Simulation summary

## 1T-PtSe2
PBEsol results
electronic density of states near the Fermi level (within about 0.2 eV): 0.244 states/eV per atom

## WTaO4 [P-421m, tetragonal], in the unit cell of WIrO4
PBE results
electronic density of states near the Fermi level (within about 0.4 eV): 0.382 states/eV per atom

## RuNi [R-3m, rhombohedral]
LDA results
D_calc: 11.26 g/cm3
mean nearest-neighbor separation: 2.538 Å
unit-cell parameter a: 2.571 Å
unit cell dimension c: 12.35 Å
avg. NN distance at the Ru site (12 neighbors): 2.555 Å

## β-TaNO [P21/c, monoclinic], uniaxially strained by -1.2% along [001]
r2SCAN results
electron band mass: 0.89 m_e

## YZn3 [Fm-3m], at 3 GPa
r2SCAN results
electronic density of states near the Fermi level (within about 0.2 eV): 0.246 states/eV per atom
average electron speed at the Fermi level: 9.894 10⁵ m/s

## TaMn2 Laves phase
PBEsol results
electronic density of states near the Fermi level (within about 0.4 eV): 1.422 states/eV per atom

## Al2InGaTeSe3, 2D sheet, +2% in-plane biaxial strain
LDA results
remark: doubtful
conduction band minimum below the vacuum level: 4.32 eV

## VS2 [P-3m1, trigonal], biaxial ε_∥ = +1.2%, (0001) plane
PBE+D3(BJ) results
frequency of the lowest Γ-point optical mode (negative values denote imaginary frequencies): 248.7 1/cm

## Mg5ZnO6 [C2/m, monoclinic], under +4.5% shear between [001] and [010]
PBEsol+U results
calculated lowest direct bandgap: 4.122 eV

## cubic BaZrO3
PBEsol results
low-frequency dielectric constant: 64.3
lab value: static permittivity 43 (cubic perovskite)

## BaLaMn2Sb4 [I4mm, tetragonal]
PBE results
atomic volume: 28.2 Å^3/atom

## RuCoPd2Si8 [P2/m, monoclinic]
PET-OMat-S (machine-learned potential) results
remark: doubtful: it relaxed to a cell whose proportions differ from the given one's by over 8%
atomic volume: 15.1 Å^3/atom

## Cd2HgZnS4 [P3m1, trigonal], biaxial ε_∥ = -0.8%, (0001) plane
PBE results
hole effective mass (harmonic mean over directions): 0.279 m_e
energy difference ΔE with respect to the unstrained lattice: 1.040 meV/atom
average in-plane stress (σ_xx + σ_yy)/2 (tensile > 0): -0.746 GPa

## Sc3In2N5 [R-3m, rhombohedral]
vdW-DF-C09 results
remark: doubtful: it includes the strain energy of another functional's geometry
E_form: -1.52 eV/atom

## Pb3Ge7C2 [Cm, monoclinic]
PBE results
E_form: 0.55 eV/atom

## TiSi [Cmmm, orthorhombic], biaxial ε_∥ = +3%, (100) plane
PBEsol results
remark: doubtful
energy difference ΔE with respect to the unstrained lattice: 14.86 meV/atom

## CuAlSi2N4 [I-4, tetragonal]
PBE results
D_calc: 4.199 g/cm3
mean nearest-neighbor separation: 1.815 Å
unit-cell parameter a: 4.373 Å
unit cell dimension c: 8.385 Å
avg. NN distance at the Cu site (4 neighbors): 2.058 Å

## Sn2Te3S [R-3m, rhombohedral], in the unit cell of Sn2Se3S
PBEsol results
electronic density of states near the Fermi level (within about 0.4 eV): 0.512 states/eV per atom

## CoNiSn2 [P-3m1, trigonal]
PBE results
atomic volume: 17.8 Å^3/atom

## cubic BP, biaxial ε_∥ = +2.25%, (001) plane
PET-OMat-S (machine-learned potential) results
energy difference ΔE with respect to the unstrained lattice: 12.33 meV/atom
average in-plane stress (σ_xx + σ_yy)/2 (tensile > 0): 7.305 GPa

## BiSbTe3 [C2/m, monoclinic]
r2SCAN+D3(BJ) results
E_form: -0.14 eV/atom

## Pb2SSeTe2 [C2/m]
SevenNet-0 (machine-learned potential) results
bulk elastic modulus: 12 GPa

## Ba2PSbO6 [Fm-3m]
r2SCAN results
atomic volume: 13.2 Å^3/atom

## Li2TaNbO6 [C2, monoclinic], uniaxially strained by +2% along [001]
PBE0@PBE results
calculated lowest direct bandgap: 6.675 eV

## fluorite-type PtAl2 [Fm-3m], +1% biaxial strain in the (001) plane
RPBE results
frequency of the lowest Γ-point optical mode (negative values denote imaginary frequencies): 221.7 1/cm

## Na2GaAlO4 [C2/m, monoclinic]
SevenNet-l3i5 (machine-learned potential) results
frequency of the lowest Γ-point optical mode (negative values denote imaginary frequencies): 167.9 1/cm

## anti-CdI2-type W2C
PBE results
electronic density of states near the Fermi level (within about 0.2 eV): 0.470 states/eV per atom
average electron speed at the Fermi level: 6.880 10⁵ m/s

## MgCoO2 [P3m1, trigonal]
vdW-DF-cx results
remark: not the ground state
largest local spin magnetic moment μ_spin: 2.525 μ_B

## GeSn3O4 [Cm, monoclinic], under 2 GPa pressure
LDA results
calculated lowest direct bandgap: 1.636 eV

## CuO [P42/mmc, tetragonal]
r2SCAN results
electronic density of states near the Fermi level (within about 0.2 eV): 0.551 states/eV per atom
average electron speed at the Fermi level: 2.974 10⁵ m/s

## Ag2CuSb [Pmn21, orthorhombic]
PBE+D3 results
E_form: 0.04 eV/atom

## ScRuZn2 [Fm-3m, cubic]
PBE results
frequency of the lowest Γ-point optical mode (negative values denote imaginary frequencies): 130.9 1/cm